compound & case & theory & remark & distance from the attacked La to the leaving O [Å] & distance from the attacked La to the molecule's N [Å] & distance from the molecule's N to the transferred H [Å] & distance from the leaving O to the transferred H [Å] \\
\hline
amorphous phase of La2O3 & reaction La-O + NH3 → La-NH2 + H-O of one molecule with one La-O bond, at a 2.34 Å La–O bond taken as representative, attacked La coordinated to 7 O, leaving O to 4 La at angles of 96°, 102° and 102° to the bond, FS & r2SCAN+rVV10 & a learned potential made the glass; other bonds change too; the attacked bond doesn't fully break & 2.48 & 2.92 & 3.68 & 1.02 \\